Tl6TeO12 (R-3), temperature: 300
functional: Boltzmann equation in PET-MAD, on a structure that the potential relaxed and DFT didn't
mode-averaged relative phonon linewidth ⟨Γ/ω⟩ (MLFF + BTE, 300 K): 3.60 %
κC/(κP + κC) at 300 K (phonon BTE, ML potential): 15.00 %
relative contribution of four-phonon processes to the scattering of heat-carrying modes at 300 K, from the Boltzmann transport equation with a machine-learned potential: 10.0 %
Λ50 at 300 K (phonon BTE, MLIP): 46.3 nm

CsRbIr2Ta2O12 (Imm2), temperature: 300
functional: Boltzmann equation in PET-OMat, on a structure that the potential relaxed and DFT didn't
mode-averaged relative phonon linewidth ⟨Γ/ω⟩ (MLFF + BTE, 300 K): 5.87 %
κC/(κP + κC) at 300 K (phonon BTE, ML potential): 36.55 %
relative contribution of four-phonon processes to the scattering of heat-carrying modes at 300 K, from the Boltzmann transport equation with a machine-learned potential: 15.6 %
Λ50 at 300 K (phonon BTE, MLIP): 2.4 nm

K4LiGaV4O14 (P-4), temperature: 300
functional: Boltzmann equation in PET-MAD, on a structure that the potential relaxed and DFT didn't
mode-averaged relative phonon linewidth ⟨Γ/ω⟩ (MLFF + BTE, 300 K): 11.66 %

KNaLiP7 (Pbca), temperature: 300
functional: Boltzmann equation in PET-MAD, on a structure that the potential relaxed and DFT didn't
mode-averaged relative phonon linewidth ⟨Γ/ω⟩ (MLFF + BTE, 300 K): 8.30 %

CsGeBi (C222_1), temperature: 300
functional: Boltzmann equation in PET-MAD, on a structure that the potential relaxed and DFT didn't
mode-averaged relative phonon linewidth ⟨Γ/ω⟩ (MLFF + BTE, 300 K): 8.10 %

Cs3AsTe3 (P213), temperature: 300
functional: Boltzmann equation in PET-MAD, on a structure that the potential relaxed and DFT didn't
mode-averaged relative phonon linewidth ⟨Γ/ω⟩ (MLFF + BTE, 300 K): 10.37 %

KSrSbO3 (P2_13), temperature: 300
functional: Boltzmann equation in PET-MAD, on a structure that the potential relaxed and DFT didn't
mode-averaged relative phonon linewidth ⟨Γ/ω⟩ (MLFF + BTE, 300 K): 24.19 %

SrBi4Si3O13 (P63), temperature: 300
functional: Boltzmann equation in PET-MAD, on a structure that the potential relaxed and DFT didn't
mode-averaged relative phonon linewidth ⟨Γ/ω⟩ (MLFF + BTE, 300 K): 8.22 %

MgNiO2 (R-3m), temperature: 300
functional: Boltzmann equation in PET-OMat, on a structure that the potential relaxed and DFT didn't
mode-averaged relative phonon linewidth ⟨Γ/ω⟩ (MLFF + BTE, 300 K): 1.34 %
κC/(κP + κC) at 300 K (phonon BTE, ML potential): 1.61 %
relative contribution of four-phonon processes to the scattering of heat-carrying modes at 300 K, from the Boltzmann transport equation with a machine-learned potential: 6.9 %
Λ50 at 300 K (phonon BTE, MLIP): 30.7 nm

TlSe-type thallium indium ditelluride, temperature: 300
functional: Boltzmann equation in PET-MAD, on a structure that the potential relaxed and DFT didn't
mode-averaged relative phonon linewidth ⟨Γ/ω⟩ (MLFF + BTE, 300 K): 14.15 %

Cs2TlBi (Ibca), temperature: 300
functional: Boltzmann equation in PET-MAD, on a structure that the potential relaxed and DFT didn't
mode-averaged relative phonon linewidth ⟨Γ/ω⟩ (MLFF + BTE, 300 K): 5.63 %

MgCd2Sb2 (P4_2/nmc), temperature: 300
functional: Boltzmann equation in PET-MAD, on a structure that the potential relaxed and DFT didn't
mode-averaged relative phonon linewidth ⟨Γ/ω⟩ (MLFF + BTE, 300 K): 9.25 %

CsInTe2 (Pbca), temperature: 300
functional: Boltzmann equation in PET-MAD, on a structure that the potential relaxed and DFT didn't
mode-averaged relative phonon linewidth ⟨Γ/ω⟩ (MLFF + BTE, 300 K): 8.53 %

CsRbWO2F4 (Cm), temperature: 300
functional: Boltzmann equation in PET-MAD, on a structure that the potential relaxed and DFT didn't
mode-averaged relative phonon linewidth ⟨Γ/ω⟩ (MLFF + BTE, 300 K): 9.30 %

KCuCl4 (P21/c), temperature: 300
functional: Boltzmann equation in PET-MAD, on a structure that the potential relaxed and DFT didn't
mode-averaged relative phonon linewidth ⟨Γ/ω⟩ (MLFF + BTE, 300 K): 30.60 %

RuBe4Si (F-43m), temperature: 300
functional: Boltzmann equation in PET-MAD, on a structure that the potential relaxed and DFT didn't
mode-averaged relative phonon linewidth ⟨Γ/ω⟩ (MLFF + BTE, 300 K): 0.91 %
κC/(κP + κC) at 300 K (phonon BTE, ML potential): 2.14 %
relative contribution of four-phonon processes to the scattering of heat-carrying modes at 300 K, from the Boltzmann transport equation with a machine-learned potential: 4.5 %
Λ50 at 300 K (phonon BTE, MLIP): 31.3 nm